{"compound": "Ag2Nb2WO8F2", "space_group": "Aem2, No. 39", "method": "r2SCAN+rVV10", "E_f [eV atom⁻¹]": -2.28}
{"compound": "K2MgS2", "space_group": "Ibam", "method": "HSE06", "E_f [eV atom⁻¹]": -1.41}
{"compound": "HgMo2Te4", "space_group": "P-3m1, No. 164", "method": "r2SCAN+rVV10", "E_f [eV atom⁻¹]": -0.25}
{"compound": "Hg2Zn3GeP2Se4", "space_group": "P-4m2", "method": "r2SCAN", "E_f [eV atom⁻¹]": -0.43}